{"compound": "H/Si(110) at a coverage of one H on every top-layer Si atom", "system": "etch step (*Si)SiF3 + HF(g) → *SiH + SiF4(g) (HF breaking the last Si-Si back bond; once the site has reacted with 2 HF), computational cell spanning 1.25 nm² in the surface plane", "method": "r2SCAN+rVV10", "ZPE correction to the activation energy from the adsorbed state [eV]": -0.11, "zero-point correction to the barrier measured from the separated reactants [eV]": -0.06, "zero-point contribution to the adsorption energy of the reactant [eV]": 0.05}
{"compound": "α-cristobalite SiO2(101) with 4.9 single silanols per nm²", "system": "reaction O-AlMe2* + H2O + H2O → O-AlMe(OH)* + CH4 + H2O (co-reactant's ligand exchange; following O-H* + AlMe3 → O-AlMe2* + CH4; the grafted Al is bonded to one O and one OH of the surface), 1.63 nm² cell", "method": "r2SCAN+rVV10", "remark": "other bonds change too", "zero-point energy correction to the activation energy from the adsorbed state [eV]": -0.06, "zero-point correction to the co-adsorption energy of both molecules before reaction [eV]": 0.15}
{"compound": "H-terminated Si(001)-(2×1) except at the reaction site", "system": "reaction SiCl4(g) → SiCl3* + Cl* (dissociative adsorption) at the two atoms of one dimer (bare Ge and bare Ge), cell cross-section 2.36 nm² parallel to the surface", "method": "r2SCAN+rVV10", "zero-point energy correction to the activation energy from the adsorbed state [eV]": -0.01, "difference in zero-point energy between the transition state and the separated reactants [eV]": 0.00, "ZPE contribution to the adsorption energy of the precursor state before reaction [eV]": 0.01, "change in the product's energy relative to the separated reactants on including ZPE [eV]": 0.02}